First-principles data

CO2 adsorbed on TiN(111) with a full monolayer of O at the next N lattice sites and 1/3 ML H bonded to the O, associative (non-dissociative) adsorption at 1.08 nm⁻² by r²SCAN+rVV10 (remark: not checked against measurements; an idealized termination) => Ead (negative values indicate attraction to the surface) -0.45 eV
SiFI3 adsorbed on Ni-terminated δ-Ni2Si(100) (axes b < a < c) by r²SCAN+rVV10//rev-vdW-DF2 (remark: the same calculation in rev-vdW-DF2 missed its lab check) => adsorption energy, with more negative values meaning stronger binding -1.97 eV, energy of formation from HF(g), SiH4(g), HI(g) and H2(g) -5.29 eV
MoCl5 adsorbed on bare cubic TaN(100), distorted, coverage 0.65 per nm², intact by rev-vdW-DF2 (remark: the same calculation in r2SCAN+rVV10 missed its lab check; the thin slab distorts; the surface is metastable, as it has a lower form) => Ead (negative values indicate attraction to the surface) -7.15 eV
CO adsorbed on the clean, buckled-dimer Ge(100)-p(2×2) surface, associative (non-dissociative) adsorption at 0.78 nm⁻² by r²SCAN+rVV10 (remark: this method missed its lab check) => Ead (negative values indicate attraction to the surface) -0.75 eV
MoCl5 adsorbate on Mo3Si(110), Si-terminated by r²SCAN+rVV10//rev-vdW-DF2 (remark: the same calculation in rev-vdW-DF2 missed its lab check) => adsorption energy, with more negative values meaning stronger binding -3.90 eV, ΔEf (vs. Mo(s), HCl(g), H2(g)) -4.67 eV
EtOH adsorbed on Si0.5Ge0.5(100)-(2×1), with one H on each dimer atom, associative (non-dissociative) adsorption at 0.82 nm⁻² by HSE06-D3//r²SCAN+rVV10 (remark: not checked against measurements; one random arrangement of the alloy) => Ead (negative values indicate attraction to the surface) -0.35 eV
NH3 adsorbed on amorphous SiO2 (F: 4.1 nm⁻²), associative (non-dissociative) adsorption at 0.69 nm⁻² by RPBE-D3//r²SCAN+rVV10 (remark: not checked against measurements; one small patch, and a learned potential made the glass; the surface is metastable, as it has a lower form) => Ead (negative values indicate attraction to the surface) -0.45 eV
HfI4 adsorption on OH- and H-covered Si(100)-2×1, one OH and one H per dimer, all OH on the same side of the row, associative (non-dissociative) adsorption at 0.85 nm⁻² by r²SCAN+rVV10 (remark: not checked against measurements) => Ead (negative values indicate attraction to the surface) -1.08 eV
Ta(NMe2)5 adsorbed on bare amorphous InGaZnO4, associative (non-dissociative) adsorption at 0.86 nm⁻² by HSE06-D3//r²SCAN+rVV10 (remark: not checked against measurements; partly dissociated, with a bond stretched by over 18%; one small patch, and a learned potential made the glass; at best metastable, as a reacted form is lower in r2SCAN+rVV10; a bond of the surface opens) => Ead (negative values indicate attraction to the surface) -3.56 eV
N2 on Mo(321) by rev-vdW-DF2 (remark: this method missed its lab check) => adsorption energy, with more negative values meaning stronger binding -1.91 eV, E_form using NH3 gas and H2 gas as references -0.22 eV
SiMe3F adsorbed on hydroxylated monoclinic HfO2(-111), with 2.3 terminal OH and 2.3 bridging OH per nm², coverage 0.76 per nm², intact by ωB97M-V//r²SCAN+rVV10 (remark: not checked against measurements; at best metastable, as a reacted form is lower in r2SCAN+rVV10) => Ead (negative values indicate attraction to the surface) -1.09 eV
NH2/α-Al2O3(0001) (clean surface), associative (non-dissociative) adsorption at 0.73 nm⁻² by rev-vdW-DF2//r²SCAN+rVV10 (remark: not checked against measurements) => Ead (negative values indicate attraction to the surface) -1.79 eV
adsorbed SiH3F on the Si-terminated (011) facet of PtSi (axes chosen so that b < a < c) by optB88-vdW//rev-vdW-DF2 (remark: the same calculation in rev-vdW-DF2 missed its lab check) => adsorption energy, with more negative values meaning stronger binding -0.31 eV, formation energy w.r.t. HF(g) + SiH4(g) + H2(g) -1.47 eV
TiCl4 on a free-standing graphene monolayer, associative (non-dissociative) adsorption at 0.77 nm⁻² by RPA@PBEsol//r²SCAN+rVV10 (remark: not checked against measurements) => Ead (negative values indicate attraction to the surface) -0.42 eV
SiHCl3 on (110)-oriented tetragonal MoSi2 with a mixed Mo/Si terminating layer by r²SCAN+rVV10//rev-vdW-DF2 (remark: the same calculation in rev-vdW-DF2 missed its lab check) => adsorption energy, with more negative values meaning stronger binding -1.82 eV, formation energy w.r.t. HCl(g) + SiH4(g) + H2(g) -4.36 eV
CH3 adsorbed on Al/Ni-terminated NiAl(110) precovered with 5.3 CH3 per nm², 0.94 nm² cell by optB88-vdW//rev-vdW-DF2 (remark: the same calculation in rev-vdW-DF2 missed its lab check on clean surfaces) => adsorption energy, with more negative values meaning stronger binding -1.70 eV, change in adsorption energy relative to the clean surface (positive = weaker binding) -0.11 eV
HMe-amd adsorbed on Al/Ir-terminated IrAl(110), HMe-amd: N,N'-dimethylacetamidine by optB88-vdW//rev-vdW-DF2 (remark: the same calculation in rev-vdW-DF2 missed its lab check) => adsorption energy, with more negative values meaning stronger binding -1.68 eV, formation energy w.r.t. CH4(g) + NH3(g) + H2(g) 2.81 eV
NH3 adsorbate on 4H-SiC(0001) with a complete Si–H termination layer, associative (non-dissociative) adsorption at 1.02 nm⁻² by RPBE-D3//r²SCAN+rVV10 (remark: not checked against measurements) => Ead (negative values indicate attraction to the surface) -0.12 eV
RuO3 on Ru(0001) by rev-vdW-DF2 (remark: this method missed its lab check) => adsorption energy, with more negative values meaning stronger binding -4.93 eV, ΔEf (vs. Ru(s), H2O(g), H2(g)) 1.12 eV
SiMe3Cl adsorbed on bare α-MoO3(010), associative (non-dissociative) adsorption at 0.77 nm⁻² by RPBE-D3//r²SCAN+rVV10 (remark: not checked against measurements; at best metastable, as a reacted form is lower in r2SCAN+rVV10) => Ead (negative values indicate attraction to the surface) -0.32 eV
CO2 on free-standing single-layer h-BN, associative (non-dissociative) adsorption at 0.74 nm⁻² by ωB97M-V//r²SCAN+rVV10 (remark: not checked against measurements) => Ead (negative values indicate attraction to the surface) -0.19 eV
AlMe2Cl adsorbed on bare bixbyite In2O3(111), associative (non-dissociative) adsorption at 0.56 nm⁻² by r²SCAN+rVV10 (remark: not checked against measurements; counts from the monomer, though the vapour can be largely dimers) => Ead (negative values indicate attraction to the surface) -3.10 eV
HCN on C-precovered Ir(111) (3.9 C/nm²), surface cell area 1.03 nm² by optB88-vdW//rev-vdW-DF2 (remark: the same calculation in rev-vdW-DF2 missed its lab check on clean surfaces; the search may have missed a lower arrangement of the layer) => adsorption energy, with more negative values meaning stronger binding -1.01 eV, change in adsorption energy relative to the clean surface (positive = weaker binding) 0.26 eV
AlMe3 adsorbed on AlN(10-10), with one F on each top Al and one H on each top N, coverage 1.08 per nm², intact by HSE06-D3//r²SCAN+rVV10 (remark: not checked against measurements; counts from the monomer, though the vapour can be largely dimers) => Ead (negative values indicate attraction to the surface) -0.99 eV
CH3NC(CH3)NCH2 on Co(0001) by RPBE//rev-vdW-DF2 (remark: the same calculation in rev-vdW-DF2 missed its lab check) => adsorption energy, with more negative values meaning stronger binding -0.88 eV, formation energy w.r.t. CH4(g) + NH3(g) + H2(g) 5.90 eV
AlH2(CH3) adsorbed on Al-terminated θ-CuAl2(001) by RPBE//rev-vdW-DF2 (remark: the same calculation in rev-vdW-DF2 missed its lab check) => adsorption energy, with more negative values meaning stronger binding -1.51 eV, ΔEf (vs. Al(s), CH4(g), H2(g)) 0.04 eV
BuNH2 adsorbed on bare monoclinic WO3(001), associative (non-dissociative) adsorption at 0.92 nm⁻² by RPBE-D3//r²SCAN+rVV10 => Ead (negative values indicate attraction to the surface) -1.53 eV
TiCl4 on wurtzite ZnO(0001) hydroxylated with 5.6 bridging OH per square nanometre, associative (non-dissociative) adsorption at 0.92 nm⁻² by r²SCAN+rVV10 (remark: not checked against measurements; the slab has an unscreened polarization field; a bond of the surface opens) => Ead (negative values indicate attraction to the surface) -3.79 eV
SiCl4 adsorbed on bare GaAs(110), coverage 0.74 per nm², intact by ωB97M-V//r²SCAN+rVV10 (remark: the same calculation in r2SCAN+rVV10 missed its lab check; at best metastable, as a reacted form is lower in r2SCAN+rVV10) => Ead (negative values indicate attraction to the surface) -0.59 eV
[Al(N(CH3)2)2F] adsorbed on the RhAl(110) slab with both Al and Rh in its terminating layer by r²SCAN+rVV10//rev-vdW-DF2 (remark: the same calculation in rev-vdW-DF2 missed its lab check) => adsorption energy, with more negative values meaning stronger binding -2.96 eV, E_f [Al(s)/CH4(g)/NH3(g)/HF(g)/H2(g) references] -0.52 eV
adsorption structure of PH3 on bare, non-hydroxylated β-Si3N4(0001), associative (non-dissociative) adsorption at 0.67 nm⁻² by r²SCAN+rVV10 (remark: not checked against measurements; the surface is metastable, as it has a lower form; at best metastable, as a reacted form is lower in r2SCAN+rVV10) => Ead (negative values indicate attraction to the surface) -1.86 eV
NbBr5 adsorbate on NbSi2(10-12), Si-terminated by r²SCAN+rVV10//rev-vdW-DF2 (remark: the same calculation in rev-vdW-DF2 missed its lab check; some starts fell apart, so it may be short-lived) => adsorption energy, with more negative values meaning stronger binding -2.97 eV, ΔEf (vs. Nb(s), HBr(g), H2(g)) -6.87 eV